DFT results

C₂SiTi (P3m1), +0.75% biaxial strain in the (0001) plane
functional: MACE-MPA-0+D3(BJ) (machine-learned potential)
V/N: 11.4 Å3/atom

BaVS3 (P63/mmc), +3% shear strain between [0001] and [1-100]
functional: DFT (PBEsol)
electronic DOS in a window of about ±0.2 eV centered on the Fermi energy: 0.720 states/eV per atom
spin polarization ratio near the Fermi energy: 81.51 %
maximum site-projected spin moment: 0.720 μB
strain-induced change in total energy: 0.063 meV per atom
shear stress τ: 0.038 GPa